First-principles data

RuAgAuO5 in Imm2 | rev-vdW-DF2 | energy relative to the composition-weighted average of RuAg2O5 and RuAu2O5 in their I4mm forms -51.94 meV per atom